DFT results

| Formula | Symmetry | System | Theory | Result |
|---|---|---|---|---|
| Sr3Ni2O6 | #167 | - | r²SCAN+U | net magnetic moment μ 0.18 μB per atom |
| Ba2CaCu2ZnO6 | P4/mmm | - | r²SCAN | u_rms of Zn along c at 298 K 0.097 angstrom; rms displacement of Zn perpendicular to c at 298 K 0.120 angstrom; u_rms of O along c at 298 K 0.107 angstrom; rms displacement of O perpendicular to c at 298 K 0.101 angstrom |
| ZnS | P3m1 | at 600 K | r²SCAN | frequency below which phonons contribute 50% of κL in 100 nm grains 69 cm-1; frequency below which phonons contribute 90% of κL in 100 nm grains 135 cm-1 |
| CsSi(P2O7)F | #4 | T = 600 K | r²SCAN | third-order anharmonic force in classically sampled thermal configurations as a percent of the harmonic force 18; percentage contribution of four-phonon processes to the scattering of heat-carrying phonons 23; percentage contribution of tunneling to thermal conductivity 40 |
| MgH2P2O6·4H2O | #2 | - | r²SCAN+rVV10 and r²SCAN | wavenumber of the most intense infrared band 3186 cm-1; maximum IR mode intensity 4549 km/mol; total IR intensity 23395 km/mol; wavenumber of the highest-lying longitudinal polar phonon 3680 cm-1 |
| BeGeAs2 | I-42d | Be 1s core level, reference: beryllium, in space group 194 | r²SCAN | binding energy EB (E_VBM = 0) 111.61 eV; ΔBE -0.19 eV; core-level shift in the initial-state approximation -0.18 eV; relaxation contribution to the binding energy shift -0.01 eV |
| MgS | F-43m | at 300 K | r²SCAN | lattice contribution to the thermal conductivity 43 W/(m K); lattice thermal conductivity κl in the absence of isotopic disorder 46 W/(m K); lattice thermal conductivity at a grain size of 100 nm 22 W/(m K); lattice thermal diffusivity (D_lat) 27 mm²/s; volumetric specific heat at constant volume 1.60 MJ/(m³ K); heat-capacity-weighted relative anharmonic linewidth (% of phonon frequency) 0.63 |
| beta-GaSe | - | T = 600 K | r²SCAN+rVV10 | median mean free path of heat carriers 62 nm; median vg (heat carriers) 2.2 km/s; median lifetime of heat-carrying phonons 24 ps |